DFT results

1. AlB3N2P2 in Cm, monoclinic, 2D sheet, 2 layers: r2SCAN+D3(BJ) calculated E_g^dir 2.411 eV